{"formula": "P3Te2O12", "sg": "R-3, no. 148", "xc": "DFT (r2SCAN)", "net magnetization [Bohr magnetons per atom]": 0.0}
{"formula": "Ti3RhPd2", "sg": "Pmmm", "xc": "DFT (r2SCAN)", "net magnetization [Bohr magnetons per atom]": 0.4}
{"formula": "Y4C2O", "sg": "Imma, no. 74", "xc": "DFT (r2SCAN)", "net magnetization [Bohr magnetons per atom]": 0.0}
{"formula": "KNaBiCl6", "sg": "P312, no. 149", "xc": "r2SCAN+rVV10", "net magnetization [Bohr magnetons per atom]": 0.0}
{"formula": "Cu3TiO4", "sg": "C2/m, no. 12", "xc": "r2SCAN+U", "net magnetization [Bohr magnetons per atom]": 0.0}
{"formula": "Sr2VO4", "sg": "C2/m, no. 12", "xc": "r2SCAN+U", "net magnetization [Bohr magnetons per atom]": 0.0}
{"formula": "La4Ag2C", "sg": "C2/m, no. 12", "xc": "DFT (r2SCAN)", "net magnetization [Bohr magnetons per atom]": 0.0}
{"formula": "V12MnSi3", "sg": "Pmmm, no. 47", "xc": "DFT (r2SCAN)", "net magnetization [Bohr magnetons per atom]": 0.1}
{"formula": "K2CeBiTe4", "sg": "P2/m, no. 10", "xc": "r2SCAN+rVV10", "net magnetization [Bohr magnetons per atom]": 0.0}
{"formula": "BiCu2F6", "sg": "P-1", "xc": "r2SCAN+U", "net magnetization [Bohr magnetons per atom]": 0.1}
{"formula": "CrNi3Pd4", "sg": "C2/m", "xc": "DFT (r2SCAN)", "net magnetization [Bohr magnetons per atom]": 0.4}
{"formula": "Ba5AgIn2", "sg": "I4/mcm, no. 140", "xc": "DFT (r2SCAN)", "net magnetization [Bohr magnetons per atom]": 0.0}
{"formula": "BaBiF6", "sg": "P42/mcm", "xc": "DFT (r2SCAN)", "net magnetization [Bohr magnetons per atom]": 0.0}
{"formula": "Ba5AgGa2", "sg": "I4/mcm, no. 140", "xc": "DFT (r2SCAN)", "net magnetization [Bohr magnetons per atom]": 0.0}
{"formula": "Sr5Sn2Bi", "sg": "I4/mcm", "xc": "DFT (r2SCAN)", "net magnetization [Bohr magnetons per atom]": 0.0}
{"formula": "ScNb6Cl18", "sg": "R-3, no. 148", "xc": "r2SCAN+rVV10", "net magnetization [Bohr magnetons per atom]": 0.0}
{"formula": "Li2MgPaS4", "sg": "I-4m2, no. 119", "xc": "DFT (r2SCAN)", "net magnetization [Bohr magnetons per atom]": 0.0}
{"formula": "CaAg2NpBr8", "sg": "P2/m", "xc": "r2SCAN+rVV10", "net magnetization [Bohr magnetons per atom]": 0.0}
{"formula": "K2YNpS4", "sg": "P2/m", "xc": "r2SCAN+rVV10", "net magnetization [Bohr magnetons per atom]": 0.0}
{"formula": "Li3Co2Fe2O8", "sg": "P-1, no. 2", "xc": "r2SCAN+U", "net magnetization [Bohr magnetons per atom]": 0.0}
{"formula": "CaAg6F12", "sg": "P-1, no. 2", "xc": "DFT (r2SCAN)", "net magnetization [Bohr magnetons per atom]": 0.0}
{"formula": "Sr5Co3F19", "sg": "Cc, no. 9", "xc": "r2SCAN+U", "net magnetization [Bohr magnetons per atom]": 0.0}
{"formula": "weberite Na2CuFeF7", "sg": "C2/c, no. 15", "xc": "r2SCAN+U", "net magnetization [Bohr magnetons per atom]": 0.0}
{"formula": "Li2V2SeS3", "sg": "P3m1, no. 156", "xc": "DFT (r2SCAN)", "net magnetization [Bohr magnetons per atom]": 0.0}